DFT results

La2Mg12O15 [P-4m2] was studied in r2SCAN+U, where its energy of formation equals -3.07 eV/atom.

LiTiVO4 [Imma] was studied in r2SCAN, where its energy of formation equals -2.89 eV/atom.

Within HSE06+D3, CuSnI3 [R-3] is found to have an energy of formation of -0.38 eV/atom.

Within r2SCAN+U, Ni5Ta3O12 [Cc] is found to have an energy of formation of -2.15 eV/atom.

Nd4O5Se [P-3m1] was studied in r2SCAN, where its energy of formation equals -3.45 eV/atom.

CrSi2N4 [P6_3/mmc] was studied in r2SCAN+rVV10, where its energy of formation equals -1.03 eV/atom.

Within r2SCAN, Zr16Si4C5N15 [P3m1] is found to have an energy of formation of -1.54 eV/atom.

Within r2SCAN, Tm4Si2O7S3 [I4_1/amd] is found to have an energy of formation of -3.18 eV/atom.